When InAl2N3 (P3m1) (+3% uniaxial strain along [0001]) is calculated with r2SCAN, the lattice parameter a is 3.209 angstrom, the c lattice constant is 8.265 angstrom, the density is 4.749 g cm⁻³, the avg. NN distance rNN is 1.942 angstrom, the shortest Al nearest-neighbour distance is 1.883 angstrom and the distance from Al to its farthest first-shell neighbor is 1.961 angstrom.
When Cu₄Zr₂Se₃S₃ (No. 8) is calculated with r2SCAN, the lattice parameter a is 19.06 angstrom, the lattice parameter b is 3.812 angstrom, the c lattice constant is 6.729 angstrom, the density is 5.284 g cm⁻³, the avg. NN distance rNN is 2.342 angstrom and the conventional-cell β is 98.28 deg.